C9H6Br3F6N3O4S2 [P-1] | r2SCAN+rVV10 | mean Bader basin volume (F) 15.3 Å³
Pd2RhSn [P4/mmm] | r2SCAN meta-GGA | mean Bader basin volume (Pd) 15.8 Å³ | mean Bader basin volume (Rh) 16.2 Å³ | mean Bader basin volume (Sn) 15.0 Å³
PuCu6Al6 [Immm] | r2SCAN meta-GGA | mean Bader basin volume (Pu) 20.8 Å³ | mean Bader basin volume (Cu) 16.0 Å³ | mean Bader basin volume (Al) 11.7 Å³
BaSrSiO4 [P21/m] | r2SCAN meta-GGA | mean Bader basin volume (Ba) 24.8 Å³ | mean Bader basin volume (Sr) 16.5 Å³ | mean Bader basin volume (Si) 2.8 Å³ | mean Bader basin volume (O) 16.9 Å³
CaRhCuGe2 [I-4m2] | r2SCAN meta-GGA | mean Bader basin volume (Ca) 13.5 Å³ | mean Bader basin volume (Rh) 20.5 Å³ | mean Bader basin volume (Cu) 14.5 Å³ | mean Bader basin volume (Ge) 19.8 Å³
Ti6GeC3 [P21/m] | r2SCAN meta-GGA | mean Bader basin volume (Ti) 10.8 Å³ | mean Bader basin volume (Ge) 24.4 Å³ | mean Bader basin volume (C) 13.8 Å³
Sr8ON4 [F-43m] | r2SCAN+rVV10 | mean Bader basin volume (Sr) 23.5 Å³ | mean Bader basin volume (O) 26.0 Å³ | mean Bader basin volume (N) 22.9 Å³
Y6NiSi2S14 [P3] | r2SCAN meta-GGA | mean Bader basin volume (Y) 14.4 Å³ | mean Bader basin volume (Ni) 10.7 Å³ | mean Bader basin volume (Si) 5.3 Å³ | mean Bader basin volume (S) 26.1 Å³
K2Mg3GeAs4 [C222] | r2SCAN+rVV10 | mean Bader basin volume (K) 23.2 Å³ | mean Bader basin volume (Mg) 6.7 Å³ | mean Bader basin volume (Ge) 19.6 Å³ | mean Bader basin volume (As) 43.1 Å³
RbInAl2Cl8 [R-3] | r2SCAN+rVV10 | mean Bader basin volume (Rb) 28.8 Å³ | mean Bader basin volume (In) 32.3 Å³ | mean Bader basin volume (Al) 4.5 Å³ | mean Bader basin volume (Cl) 34.4 Å³
Ag3CdCl8 [C2/m] | r2SCAN+rVV10 | mean Bader basin volume (Ag) 17.0 Å³ | mean Bader basin volume (Cd) 15.8 Å³ | mean Bader basin volume (Cl) 27.5 Å³
Cs2MoO2S2 [P21/c] | r2SCAN+rVV10 | mean Bader basin volume (Cs) 36.3 Å³ | mean Bader basin volume (Mo) 13.1 Å³ | mean Bader basin volume (O) 19.5 Å³ | mean Bader basin volume (S) 36.1 Å³
CrTa2O6 [P-1] | r2SCAN+U | mean Bader basin volume (Cr) 9.4 Å³ | mean Bader basin volume (Ta) 9.1 Å³ | mean Bader basin volume (O) 12.8 Å³
LaPaTe4 [P21/m] | r2SCAN+rVV10 | mean Bader basin volume (La) 22.9 Å³ | mean Bader basin volume (Pa) 22.7 Å³ | mean Bader basin volume (Te) 37.1 Å³
CuMgO2 [Cmme] | r2SCAN meta-GGA | mean Bader basin volume (Cu) 8.9 Å³ | mean Bader basin volume (Mg) 4.6 Å³ | mean Bader basin volume (O) 12.1 Å³
Rh2InTe [P21/c] | r2SCAN meta-GGA | mean Bader basin volume (Rh) 18.4 Å³ | mean Bader basin volume (In) 18.1 Å³ | mean Bader basin volume (Te) 20.7 Å³